{"compound": "Ba5BiGa5", "space_group": "P-6m2", "method": "DFT-r2SCAN", "atomic volume [Å³ per atom]": 31.4}
{"compound": "KLaSe2", "space_group": "P63/mmc", "method": "r²SCAN+rVV10", "atomic volume [Å³ per atom]": 32.0}
{"compound": "Cl2O5Zr", "space_group": "P4bm", "method": "r²SCAN+rVV10", "atomic volume [Å³ per atom]": 17.5}
{"compound": "CdSe2Sn", "space_group": "R-3m", "method": "DFT-PBEsol", "atomic volume [Å³ per atom]": 24.4}